[r2SCAN] amorphous oxide of In and Zn in the atomic ratio 1:3, O atom (bonded to 4 Zn; 3.29 Å from the defect) at an O vacancy holding two H (charge +2; as one H on metal and a hydroxyl; the missing O was bonded to 1 In and 3 Zn; nearest metals Zn at 1.9 Å, Zn at 1.9 Å, In at 2.4 Å, Zn at 2.5 Å and Zn at 3.0 Å) (remark: such values missed their lab check; a learned potential made the glass): ¹⁷O quadrupole coupling C_Q (eQV_zz/h) = 0.85 MHz, η (EFG) = 0.68
[r2SCAN+rVV10//rev-vdW-DF2] the reaction iPr-amd* + H2O2* → HiPr-amd* + OOH* on Cu(111), HiPr-amd: N,N'-diisopropylacetamidine, iPr-amd: N,N'-diisopropylacetamidinate (remark: the same calculation in rev-vdW-DF2 missed its lab check): activation energy Ea (reference: reactants adsorbed separately) = 0.05 eV
[HSE06 ΔSCF on r2SCAN+rVV10 geometries] Si(110), with one H on each top Si atom, C atom (in C2H5; bonded to 3 H and C) of reacted C2H4 (turned into C2H5 (with H from the slab, on Si)), coverage 0.80 per nm² (remark: other products may be lower): C 1s binding energy (referenced to the vacuum level of the adsorbate-free surface, calibrated to one measured line) = 289.43 eV
[HSE06] Si on Ga's site with added H near the interface of amorphous SiO2 on amorphous InGaZnO4 (model 2), 4.2 Å into the amorphous InGaZnO4 from interface 1 (remark: one site in one model; not checked against measurements): H binding energy relative to interstitial H 5.0 Å into a-InGaZnO4, positive if bound, EF at the VBM of a-InGaZnO4 = -0.16 eV, binding energy (positive if bound) relative to interstitial H 5.0 Å into the amorphous InGaZnO4, Fermi level at mid-gap of amorphous InGaZnO4 = -0.16 eV, Eb(H) referenced to H interstitial 5.0 Å inside a-InGaZnO4, bound > 0, EF = EC of a-InGaZnO4 = -0.16 eV
[rev-vdW-DF2] Hf(OtBu)4 adsorbed on Mo(110), with half a layer of O in threefold hollows (2×1), coverage 0.55 per nm², reacted: split into HfC12H27O3 (on O) and C4H9O (on Mo), 1 Hf-O bond opened (remark: not checked against measurements; other products may be lower): energy of reactive adsorption from the gas phase, negative for exothermic adsorption = -2.01 eV
[DLPNO-CCSD(T)/CBS//B3LYP-D4 plus ωB97M-V/SMD solvation] aqueous-phase oxidation of GeH3-SiH3 (a cluster representing SiGe) at the Ge-Si bond by the HO2⁻ ion, 3 extra explicit H2O, [etchant] = 1 M, multistep oxidation pathway (remark: this method missed its lab check; the change with temperature is unreliable; ωB97M-V's barriers for Ge and SiGe are far above those from measured etch rates): per-bond log10 TST rate (rate in s⁻¹) for 1 M etchant at T = 80 °C = 6.1
[transition-state theory on r2SCAN+rVV10 (no better than guessing on published processes)] bare W(110) vs. a-SiO2 (4.1 OH/nm²), initial uptake of HfCl4 after the inhibitor trichloro(propyl)silane (100 Pa; a full layer wherever it stays), under 10 Pa of precursor (remark: this method missed its lab check on sticking probabilities; first steps on ideal surfaces, not a film's selectivity; one patch of a glass that a learned potential made; the slab has a lower form; this approach missed its lab check on selectivity; uptake on W(110) is rough): decadic logarithm of the uptake rate ratio r(W(110))/r(SiO2) at 150 °C = 0.0, decadic logarithm of the uptake rate ratio r(W(110))/r(SiO2) at 250 °C = 0.0
[r2SCAN+SOC + Boltzmann transport with a constant mean free path] HfOsSi in P-62m, r²SCAN geometry (remark: the same calculation in r2SCAN missed its lab check; so anisotropic that a polycrystal's value can lie far from the mean): apparent Hall density at T = 295 K based on the magnitude of the average RH = 1.38 ×10²² cm⁻³, μH(295 K) per nm of mean free path = 3.04 cm²/(V s)